Calculated properties

DFT-PBEsol predicts that W2AlGaS8 (space group Cm, monoclinic) (+2.25% shear strain between [010] and [100]) has a density of states within about 0.4 eV of the Fermi level of 0.191 states/eV per atom, an energy relative to the unstrained cell of 1.351 meV/atom and a shear stress of 1.068 GPa.